With LDA, we obtain for the (010) surface of PdNi3GeSi (P21/m) (5.6 Å film) a density of states N(E) averaged over approximately EF ± 0.2 eV of 0.596 states/eV per atom.
With revPBE, we obtain for a thin (0001)-oriented layer of LaAu₃ (≈7-Å-thick layer) a density of states N(E) averaged over approximately EF ± 0.2 eV of 0.351 states/eV per atom.
Calculations on the (100) surface of CaBe2Ge2 (P4/nmm) (8.1 Å film) with LDA (remark: doubtful: the k-mesh, or the interpolation on it, may be too coarse) yield a density of states N(E) averaged over approximately EF ± 0.2 eV of 0.286 states/eV per atom.
Calculations on Ga₂AsSb (P3m1, #156) with r2SCAN+rVV10 yield a density of states N(E) averaged over approximately EF ± 0.2 eV of 0.018 states/eV per atom.